Simulation summary

| Crystal | Symmetry | Functional | Result |
|---|---|---|---|
| Mg3PtPd2 | P4/mmm | DFT-PBEsol | incompressibility 115 GPa |
| ordered AlP0.4As0.6 | I-4m2 | GFN1-xTB (tight binding) | volume per atom 21.5 Å³/atom |